{"formula": "low-density amorphous InGaZnO4 (4.75 g/cm³)", "case": "Ga atom (bonded to 4 O; 3.83 Å from the defect) at interstitial H (charge +1; as a hydroxyl; nearest metals Ga at 2.4 Å, Ga at 2.6 Å, Zn at 2.7 Å, Zn at 2.9 Å and In at 3.2 Å)", "xc": "HSE06 on r2SCAN geometries", "remark": "such values missed their lab check; a learned potential made the glass", "gallium-71 quadrupolar coupling C_Q [MHz]": 24.6}